Simulation summary

binary-encounter-Bethe (BEB) theory on G0W0 levels//ωB97X-D3(BJ) run on gaseous AlMe(iBu), name: isobutyl(methyl)aluminium (remark: not checked against measurements) finished: Maxwellian EII rate coefficient at kT_e = 2 eV = 9.7e-16 m³/s, Maxwellian EII rate coefficient at kT_e = 3 eV = 5.8e-15 m³/s, Maxwellian EII rate coefficient at kT_e = 5 eV = 3.2e-14 m³/s, Maxwellian EII rate coefficient at kT_e = 10 eV = 1.5e-13 m³/s
DFT-r2SCAN run on Ir in Fm-3m, free-standing 2.15 nm diameter [110] nanowire, 69 atoms per repeat finished: average relaxation-induced bond strain with respect to the ideal as-cut geometry = -0.8 %, maximum transverse internuclear separation d_max in the wire = 21.4 angstrom